Simulation summary

* AlCl adsorbed on Cu(111): rev-vdW-DF2 smallest bond length between Al of the adsorbate and Cu of the surface 2.41 Å, Al–Cl bond distance in the adsorbate 2.10 Å